First-principles data

Task: estimate the LDA result for a neutral Ni vacancy (site 2 of 3) in Ni6Sb (P4/mmm) (28-atom cell, Sb-rich) (remark: doubtful: it includes the strain energy of another functional's geometry).
Answer: formation energy 1.9 eV

Task: estimate the mBEEF result for neutral antisite germanium on the tellurium sublattice (GeTe) (3-fold site) in SnGe4Se3Te2 (P1) (relative to the pure elements, supercell of 30 atoms) (remark: doubtful: it includes the strain energy of another functional's geometry).
Answer: formation energy 1.3 eV

Q: What does r2SCAN+rVV10 give for a neutral Ni-on-Ag antisite (site 1 of 2) in PtNi2Ag3O6 (C2/m) (36-atom cell, from the pure elements) (remark: doubtful: it includes the strain energy of another functional's geometry)?
A: The formation energy is 0.2 eV.

Task: estimate the SOGGA result for neutral antisite nickel on the arsenic sublattice (NiAs) in NiSbAs (Pmn2_1) (relative to the pure elements, supercell of 24 atoms) (remark: doubtful: it includes the strain energy of another functional's geometry).
Answer: formation energy 1.8 eV

Q: What does PET-OMAD-S (machine-learned potential) give for a neutral P vacancy (site 1 of 4) in InGa5P6 (R3) (24-atom cell, from the pure elements)?
A: The formation energy is 2.5 eV.

Q: What does r2SCAN+D3(BJ) give for a neutral indium vacancy defect (VIn) (site 4 of 8) in In8Te2Se3S3 (Pm) (relative to the pure elements, supercell of 32 atoms)?
A: The formation energy is 2.5 eV.

Task: estimate the HSE06 result for neutral antisite sulfur on the aluminum sublattice (SAl) in Zr3AlS (Cmcm) (relative to the pure elements, supercell of 30 atoms) (remark: doubtful: it includes the strain energy of another functional's geometry).
Answer: formation energy -1.4 eV

Task: estimate the MACE-MPA-0 (machine-learned potential) result for a neutral iridium vacancy defect (VIr) in IrCoNi2Al4 (R-3m) (relative to the pure elements, supercell of 32 atoms).
Answer: formation energy 1.7 eV